r²SCAN with HSE06 band edges run on ordered Ba₀.₂₅Sr₀.₇₅F₂ (Pm3̄m), S on the F site (remark: further charges may be stable) finished: photoluminescence linewidth at room temperature for recombination of a valence-band hole with the defect in charge state -1 = 0.60 eV
r2SCAN run on La₆Ti₃O₅Se₉ (C2/m), (201)-oriented surface, outermost layer half a layer of Se, subsurface La finished: workfunction = 3.18 eV